First-principles data

a-TiO2 (4.1 OH/nm²), reaction O-H* + HfCl4 → O-HfCl3* + HCl at a full inhibitor layer of trimethoxy(propyl)silane (bound by Si(nPr)(OMe)3 + H* → SiC5H13O2* + CH4O; 2.0 per nm²), simulation cell cross-section 1.46 nm²
functional: HSE06-D3(BJ)//r²SCAN+rVV10
remark: not checked against measurements; one patch of a glass that a learned potential made
reaction energy between isolated reactants and isolated products: -1.24 eV

an O vacancy holding one H in amorphous In-Ga oxide (In:Ga = 2:1), charge -1, with H bonded to Ga at 1.53 Å, In at 2.31 Å, and 2.46 Å from the nearest O
functional: r2SCAN
remark: a learned potential made the glass; this method's wavenumbers just missed their lab check
largest harmonic wavenumber of the hydrogen vibrations: 2070 1/cm
Bader charge of the hydrogen atom: -0.40 e

isolated neutral Rb–Os atom pair, collision: head-on, energy: CM frame, electronic state: lowest found
functional: scalar-relativistic ωB97M-V
remark: not checked against measurements; lacks spin-orbit coupling, which matters here
distance of closest approach r0 at E = 1 eV: 2.144 angstrom
distance of closest approach r0 at E = 3 eV: 1.958 angstrom
distance of closest approach r0 at E = 10 eV: 1.692 angstrom
distance of closest approach r0 at E = 30 eV: 1.456 angstrom
distance of closest approach r0 at E = 100 eV: 1.182 angstrom

non-crystalline InGaZnO4 formed by cooling at 270 kelvin per picosecond, Ga atom (bonded to 4 O; 3.54 Å from the defect) at an O vacancy holding one H (charge -1; as H on metal; the missing O was bonded to 1 In, 1 Ga and 2 Zn; nearest metals Zn at 1.8 Å, In at 2.0 Å, Ga at 2.2 Å, Zn at 2.3 Å and In at 3.4 Å)
functional: r2SCAN
remark: not checked against measurements; a learned potential made the glass; it may ionize in a larger cell; metals trap two of the electrons, and in HSE06 such forms are almost never as stable as charge +1; includes a lasting rearrangement of the glass; without the cell's charged background, about 0.2 eV higher per unit of positive charge; with the core hole its sign may differ
initial-state contribution to the Ga 1s binding energy shift from the average over Ga atoms in the defect-free film: -0.39 eV
ΔEB(Ga 1s, initial state) with respect to the same site in the defect-free cell: -0.42 eV